DFT results

orthorhombic Bi1 Ca2 Na3 O6 in Fddd, #70, (001) facet, 10.0 Å thick film | LAK | electron affinity (EA): 2.3 eV
As2 Se3, Si_{As} defect (6-fold site) in a sheet, 6.25% Si substitution | PBEsol+D3(BJ) (remark: doubtful) | M_tot per cell: 0.292 μ_B | largest atomic spin magnetic moment: 0.010 μ_B
rhombohedral K1 O2 Tl1 in R3̄m, #166, (112̄0) facet, 5.2 Å thick film | mBEEF | electron affinity (EA): 3.0 eV
RbLi2InCl6 in R-3, (11-20) surface, 12.7 Å film | DFT-HSE06 | calculated VBM–CBM gap: 4.8 eV
tetragonal Co1 Fe1 Si2 Sr1 in I4̄m2, #119, (100) facet, 5.9 Å thick film | PBEsol+SOC | surface energy: 1.8 J m⁻²
monoclinic Ga₂S₃ in Cc, #9, Au_{Ga} defect (site 1 of 2), 1 of 24 replaced | BLYP (remark: doubtful: it includes the strain energy of another functional's geometry) | ΔE_sub: 3.0 eV
hexagonal Ga3 Ge2 Y3 Zn1 in P6̄2m, #189, (101̄0) facet, 6.1 Å thick film | HISS | calculated VBM–CBM gap: 0.0 eV
Ir2ZnGa in P4/mmm, (110) surface, 10.6 Å film | DFT-HSE06 | WF: 4.9 eV
orthorhombic Co3 Si1 in Cmcm, #63, (010) facet, 3.7 Å thick film | PBEsol+DMFT | calculated VBM–CBM gap: 0.0 eV; vs measured: bulk Co3 Si1 (phase not stated): band gap = 0 eV (metallic, no gap)
orthorhombic Ba3 Cu1 Ir2 Rh3 Sn6 in F222, #22 | DFT-r2SCAN | density ρ: 8.539 g cm⁻³ | mean nearest-neighbour distance: 2.783 Å | a: 6.347 Å | b: 11.53 Å | lattice parameter c: 19.99 Å | average distance between Ir and its 4 nearest neighbours: 2.628 Å
trigonal Al3 As1 Ga1 P3 in P3m1, #156, (112̄0) facet, 7.8 Å thick film | TM (remark: doubtful: it includes the strain energy of another functional's geometry) | surface energy: 0.8 J m⁻²
Ga2Al3O8 in C2/m, (100) surface, 13.5 Å film | DFT-PBEsol | calculated VBM–CBM gap: 0.0 eV
triclinic Ag1 Au5 In6 Sn3 in P1, #1, Au_{In}⁰ defect (site 5 of 6), 30-atom supercell, elemental reference states | r2SCAN+D3(BJ)-ATM (remark: doubtful: it includes the strain energy of another functional's geometry) | E_form: 0.7 eV
tetragonal P1 Sc5 Se4 in I4/m, #87, (100) facet, 12.8 Å thick film | DFT-HSE06 | WF: 2.8 eV
monoclinic In4 La3 Mg2 in C2/m, #12, V_{La}⁰ defect (site 2 of 2), 36 atoms per supercell | DFT-r2SCAN | mean radial displacement of the defect's first coordination shell (positive outward): -0.144 Å | maximum host-atom displacement: 0.913 Å
rhombohedral As2 Ga1 In1 in R3, #146 | DFT (LDA) | calculated energy gap between occupied and unoccupied states: 0.000 eV
MgHf2Ni9 in P4/mmm, Zr substituting for Hf, 1 in 8 | DFT-r2SCAN | ΔE_sub: 0.3 eV
UTcC2 in Pnma, N substituting for C (next to 2 Tc and 4 U), 12.5% N | BEEF-vdW | D(E) averaged from about 0.4 eV below to about 0.4 eV above E_F: 1.357 states/eV per atom
W3MoSi8 in P4/mmm, neutral W vacancy (site 1 of 2), 48-atom cell, from the pure elements | rev-vdW-DF2 (remark: doubtful: it includes the strain energy of another functional's geometry) | E_form: 3.3 eV
cubic Ba4 Ca1 O12 Ta3 in Im3̄m, #229, C_{O} defect (next to 1 Ta), 4.17% C substitution | r2SCAN+D3(BJ) | D(E) averaged from about 0.4 eV below to about 0.4 eV above E_F: 0.007 states/eV per atom
rhombohedral As1 B4 P2 Sb1 in R3m, #160, V_{P}⁰ defect (site 2 of 2), 72-atom supercell, elemental reference states | MACE-MPA-0 (machine-learned potential) | E_form: 3.6 eV
CoNiPtSi3 in Pm | PET-OMat-S (machine-learned potential) | cell volume per atom: 13 Å^3/atom
hexagonal Cd1 Mg1 Se3 Zn1 in P6₃mc, #186, Hᵢ⁰ defect, 36 atoms per supercell | r2SCAN+SOC | calculated width of the largest electronic gap close to E_F: 1.334 eV | calculated energy gap between occupied and unoccupied states: 0.000 eV
trigonal Hg1 S1 Sn1 in P3m1, #156, (112̄0) facet, 9.9 Å thick film | HSE12 | calculated VBM–CBM gap: 1.6 eV